Simulation summary

## Ag2Zn5Ga5 in #12
r2SCAN results
volume: 16.7 Å³/atom

## Mg4HfIn5 in P4/mmm
r2SCAN results
colour CIELAB (L*): 88
colour CIELAB (a*): 2
colour CIELAB (b*): 0.00
colour CIELAB (C*): 2

## CuPSe3 in #136
r2SCAN results
electron density of states mass: 3.0 m_e
effective density of conduction states at 300 K: 1.3e+20 per cm³
distance to the next conduction band: 0.00 eV
hole mass: 1.6 m_e
hole density of states mass: 3.8 m_e
effective density of valence states at 300 K: 1.8e+20 per cm³

## C10H14B2Cl4N2O4Pt in P-1
r²SCAN+rVV10 results
mean Bader charge (Cl): -0.53 e

## La4CrOS6 in Cm
r2SCAN results
mean Bader charge (La): 1.96 e
mean Bader charge (Cr): 1.18 e
mean Bader charge (O): -1.37 e
mean Bader charge (S): -1.28 e

## Ca2CuGe in P21/m
r2SCAN results
bulk modulus: 42 GPa

## LiGaBr4 in #14
r²SCAN+rVV10 shifted to the HSE06 gap results
refractive index at long wavelengths: 1.85
electronic permittivity: 3.43
refractive index at 589 nm: 1.89
birefringence at long wavelengths: 0.043
birefringence at 589 nm: 0.047
Abbe number: 31

## ordered W0.5Mo0.5Rh in #25
r2SCAN results
volume: 14.6 Å³/atom